{"formula": "TaSnS4", "case": "sheet, +3% biaxial strain in its plane", "xc": "DFT (PBE)", "work function [eV]": 5.78}